Simulation summary

- Zn2SSe in I-42m: DFT (r2SCAN) (remark: doubtful: it includes the strain energy of another functional's geometry) ΔHf -0.91 eV atom⁻¹
- K4NiPdAs4 in C2/m, no. 12: PET-OMat-S (machine-learned potential) ΔHf -0.44 eV atom⁻¹
- LiBO2 in P3m1, no. 156: SevenNet-l3i5 (machine-learned potential) ΔHf -2.03 eV atom⁻¹ [observed: LiBO2 (P21/c): formation enthalpy = -1032.2 kJ/mol (298.15 K)]
- ErNi4As2 in P42/mnm: DFT-PBE ΔHf -0.62 eV atom⁻¹
- WAs2 in I4/mmm, no. 139: DFT (LDA) (remark: doubtful: it includes the strain energy of another functional's geometry) ΔHf 0.19 eV atom⁻¹
- Cr4AlC3 in P6_3/mmc, no. 194: DFT-PBE ΔHf -0.03 eV atom⁻¹
- cubic CaSiO3 perovskite in Pm-3m, no. 221: DFT (r2SCAN) ΔHf -3.12 eV atom⁻¹ [observed: CaSiO3 (phase not stated): formation enthalpy = -1584 kJ/mol (298 K)]
- CsFe2F5 in C2/c, no. 15: PBE+U ΔHf -2.68 eV atom⁻¹